FeTeO3F in P21/c, (001) surface, 6.2 Å film | HSE12s (remark: not the ground state) | calculated VBM–CBM gap: 3.48 eV